According to r2SCAN+rVV10 shifted to the HSE06 gap, trigonal SmYGeI₂ [P3m1, No. 156] has a refractive index n (λ → ∞) of 3.39, an ion-clamped dielectric constant of 11.5, a real part of the complex refractive index at 589 nm of 2.37, an optical anisotropy Δn in the long-wavelength limit of 0.833, a Δn at 589 nm of 1.374 and a threshold energy for direct absorption of 1 per micrometer of 0.87 eV.
At the r2SCAN+rVV10 level, C9H6N6 [P-1] shows a m_n* at 9° to the bc-plane normal of 2.7 m0, an electron effective mass along a direction 12° from [011] of 4.6 m0 and an electron effective mass along a direction 4° from [01−1] of 17 m0.
At the r2SCAN level, orthorhombic Zr₃Ru [Immm, No. 71] shows an abs. cross section per particle volume (small sphere in water, 400–700 nm) of 13 μm²/μm³ and an abs. cross section per particle volume (small sphere in water, 700–1350 nm) of 4.3 μm²/μm³.
At the r2SCAN+U level, Ba2CaV2Si4O14 [P1] shows a 44 component of the elastic stiffness tensor in Voigt notation of 37.5 GPa, a 55 component of the elastic stiffness tensor in Voigt notation of 21.8 GPa, a 66 component of the elastic stiffness tensor in Voigt notation of 41.8 GPa, a 14 component of the elastic stiffness tensor in Voigt notation of 3.5 GPa, a 15 component of the elastic stiffness tensor in Voigt notation of 7.1 GPa and a 16 component of the elastic stiffness tensor in Voigt notation of 12.8 GPa.
At the HSE06 level, CsNaTlAs [Imm2] shows a calculated direct gap E_g^dir of 0.58 eV, a calculated E_g^SOC of 0.45 eV and a calculated smallest direct gap including spin–orbit coupling (SOC) of 0.57 eV.
At the r2SCAN+U level, orthorhombic rubidium iron tetrafluoride (RbFeF₄) [Pmmn, No. 59] shows a rubidium 4p occupation number per atom of 6.0, a band center ε_4p − E_VBM of occupied Rb states of -7.57 eV, an iron 3d occupation number per atom of 5.5, a band center ε_3d − E_VBM of occupied Fe states of -5.18 eV, a fluorine 2p occupation number per atom of 5.7 and a band center ε_2p − E_VBM of occupied F states of -2.25 eV.
At the r2SCAN level, LaPd4As2 [P42/mnm] shows a G of 43.8 GPa, a Young modulus of 119 GPa, a Poisson's ratio of 0.35, a crystallographic density D_x of 9.50 g/cc, a hydrostatic bulk modulus of 136 GPa and a universal elastic anisotropy (A_U) of 0.25.
According to HSE06, triclinic HgFeF₆ [P-1, No. 2] has a largest unsigned sphere-projected magnetic moment among iron sites of 3.29 Bohr magnetons.
According to r2SCAN+rVV10, antiperovskite Pr₃InN has a mean Bader basin volume V_Bader of Pr of 23.7 Å3, a mean Bader basin volume V_Bader of In of 43.3 Å3 and a mean Bader basin volume V_Bader of N of 15.2 Å3.
According to r2SCAN+rVV10, ScPSe3 [R-3] has a mean Bader basin volume V_Bader of Sc of 11.0 Å3, a mean Bader basin volume V_Bader of P of 16.4 Å3 and a mean Bader basin volume V_Bader of Se of 30.5 Å3.
At the r2SCAN level, cubic ordered Cd₀.₂₅Zn₀.₇₅S [P-43m, No. 215] shows a cadmium 4d occupation number per atom of 10, a band center ε_4d − E_VBM of occupied Cd states of -7.67 eV, a zinc 3d occupation number per atom of 10, a band center ε_3d − E_VBM of occupied Zn states of -6.08 eV, a sulfur 3p occupation number per atom of 5.2 and a band center ε_3p − E_VBM of occupied S states of -2.41 eV.
According to r2SCAN, orthorhombic Nb₃Pd [Cmmm, No. 65] has a mean atoms-in-molecules (AIM) charge on Nb of 0.27 e and a mean atoms-in-molecules (AIM) charge on Pd of -0.80 e.
At the r2SCAN level, triclinic Cu₂Zn₃(AsO₄)₄ [P1, No. 1] shows a copper 3d occupation number per atom of 9.0, a band center ε_3d − E_VBM of occupied Cu states of -2.86 eV, a zinc 3d occupation number per atom of 9.9, a band center ε_3d − E_VBM of occupied Zn states of -4.16 eV, an arsenic 4s occupation number per atom of 0.5 and a band center ε_4s − E_VBM of occupied As states of -8.74 eV.
At the r2SCAN+rVV10 level, C5H16Cl2MgO9P2 [P-1] shows a ΔE_hull of 137 meV/atom, a crystal binding energy relative to isolated atoms of 4.22 eV atom⁻¹ and a crystallographic density D_x of 1.82 g/cc.
According to r2SCAN+U, trigonal CsFe(SeO₄)₂ [P-3m1, No. 164] has a mean atoms-in-molecules (AIM) charge on Cs of 0.93 e, a mean atoms-in-molecules (AIM) charge on Fe of 2.10 e, a mean atoms-in-molecules (AIM) charge on Se of 3.06 e and a mean atoms-in-molecules (AIM) charge on O of -1.14 e.
According to r2SCAN, Rh2IrZn [Cm] has a d_NN(Rh–Zn) of 2.62 Å and a d_NN(Rh–Ir) of 2.63 Å.
According to r2SCAN, cubic Ag₉In₄ [P-43m, No. 215] has a G of 38.1 GPa, a Young modulus of 100 GPa, a Poisson's ratio of 0.31, a crystallographic density D_x of 9.71 g/cc, a hydrostatic bulk modulus of 88.7 GPa and a universal elastic anisotropy (A_U) of 0.01. Experiment gives it a density of 9.9 g/cm³ (Al4Cu9 type).
According to r2SCAN, tetragonal V₅Ru₄Pt [P4/mmm, No. 123] has an orbital-resolved DOS at E_F for V 3d (eV⁻¹ per V atom) of 1.15, an orbital-resolved DOS at E_F for Ru 4d (eV⁻¹ per Ru atom) of 0.48 and an orbital-resolved DOS at E_F for Pt 5d (eV⁻¹ per Pt atom) of 0.32.
At the r2SCAN level, tetragonal Sr₂ZnTe₂F₂ [P-4m2, No. 115] shows a conduction-band effective mass of 0.28 m0.
According to r2SCAN, tetragonal HfRh₅Ga₄ [P4/mmm, No. 123] has an ε_2 at 3 eV excluding the intraband (Drude) term of 13 and an ε_2 at 5 eV excluding the intraband (Drude) term of 7.0.
At the r2SCAN level, triclinic Ag₃Au₄Zn₄ [P-1, No. 2] shows a density of states at the Fermi level with spin-orbit coupling of 0.24 per eV per atom.
According to r2SCAN, monoclinic Na₅TeO₆ [C2/m, No. 12] has a plasma energy of 0.45 eV, a root-mean-square Fermi velocity of 0.44 ×10⁵ m/s, a ρλ of 113 ×10⁻¹⁶ Ω m², a minimum plasma energy ħω_p of 0.32 eV, a plasma frequency along the direction where it is highest of 0.58 eV and a product of resistivity and electron mean free path along the most favourable axis of 71.2 ×10⁻¹⁶ Ω m².
According to r2SCAN+U, triclinic MgTi₂O₄ [P1, No. 1] has a titanium 3d occupation number per atom of 2.2, a band center ε_3d − E_VBM of occupied Ti states of -4.05 eV, an oxygen 2p occupation number per atom of 5.1 and a band center ε_2p − E_VBM of occupied O states of -5.72 eV.
According to r2SCAN, trigonal NaCaTmF₆ [P3, No. 143] has a conduction-band effective mass of 0.58 m0.
According to r2SCAN, monoclinic Am₂O₂I [C2/m, No. 12] has a 11 component of the elastic stiffness tensor in Voigt notation of 110 GPa, a 12 component of the elastic stiffness tensor in Voigt notation of 44.1 GPa, a 13 component of the elastic stiffness tensor in Voigt notation of 25.6 GPa, a 22 component of the elastic stiffness tensor in Voigt notation of 101 GPa, a 23 component of the elastic stiffness tensor in Voigt notation of 28.0 GPa and a 33 component of the elastic stiffness tensor in Voigt notation of 66.9 GPa.
At the r2SCAN+U+rVV10 level, rhombohedral Cs₂MgMnBr₆ [R-3m, No. 166] shows an E_f of -1.8 eV atom⁻¹.
At the r2SCAN level, orthorhombic Sc₆Mn₂Bi [Immm, No. 71] shows a max. atomic-sphere spin moment m_s of 3.16 Bohr magnetons.
According to r2SCAN, Sc4SiC2Bi [P-6m2] has a mean imaginary part of the interband dielectric function from 800 to 2500 nm of 13.
According to r2SCAN+rVV10, tetragonal Fr₄OsO₄ [I4/m, No. 87] has an osmium 5d occupation number per atom of 5.7, a band center ε_5d − E_VBM of occupied Os states of -3.49 eV, an oxygen 2p occupation number per atom of 5.1 and a band center ε_2p − E_VBM of occupied O states of -3.41 eV.
According to r2SCAN, tetragonal ordered SnAs₀.₇₅P₀.₂₅ [P4/mmm, No. 123] has an E_f of 0.0 eV atom⁻¹.
According to r2SCAN, CuAu5Al [Cmcm] has an E_f of -0.1 eV atom⁻¹.
At the r2SCAN+rVV10 level, orthorhombic BaSrMnSe₃ [Pnma, No. 62] shows a G of 24.1 GPa, a Young modulus of 61.3 GPa, a Poisson's ratio of 0.27, a crystallographic density D_x of 5.02 g/cc, a hydrostatic bulk modulus of 44.2 GPa and a universal elastic anisotropy (A_U) of 0.07.